- hydroxylated (-111) surface of monoclinic ZrO₂ with 4.5 bridging OH groups per nm², surface O atom (bonded to H, and to C of the adsorbate; 1.3 Å above the adsorbate-free surface's top heavy atom) beside reacted CF2 (split into CHFO (with OH from the slab, on Zr) and F (on Zr)), surface coverage 0.75 nm⁻²: r2SCAN+rVV10 (remark: other products may be lower) bond length O-H 0.98 Å, bond length O-C (to the adsorbate) 1.28 Å
- bare β-Ga2O3(010), surface O atom (bonded to H and 2 Ga; level with the adsorbate-free surface's top heavy atom) beside reacted H2 (split into H (on Ga) and H (on O)), coverage 0.73 per nm²: r2SCAN+rVV10 (remark: the surface is metastable, as it has a lower form; other products may be lower) bond length O-H 0.97 Å, shortest bond length O-Ga 1.82 Å, longest bond length O-Ga 2.03 Å
- hydroxylated w-ZnO(0001) with a bridging OH coverage of 5.6 nm⁻², surface O atom (bonded to H and 2 Zn; accepting an H bond from O; 0.2 Å above the adsorbate-free surface's top heavy atom; one of 2 alike) beside reacted AlCl3 (split into AlCl2 (on O and Zn) and Cl (on Zn)), surface coverage 0.92 nm⁻²: r2SCAN+rVV10 (remark: the slab has an unscreened polarization field; other products may be lower) bond length O-H 0.96 Å, shortest bond length O-Zn 2.04 Å, longest bond length O-Zn 2.11 Å, hydrogen-bond length from H to its acceptor (accepted from O) 1.77 Å
- hydrogen-passivated Si(111) surface with one H per outermost Si atom, O atom (in C2H2F3O2; bonded to H and C) of reacted CF3COOH (turned into C2H2F3O2 (with H from the slab, on Si)), surface coverage 0.87 nm⁻²: r2SCAN+rVV10 (remark: other products may be lower) bond length O-H 0.97 Å, bond length O-C 1.39 Å, height above the adsorbate-free surface's top heavy atom 2.9 Å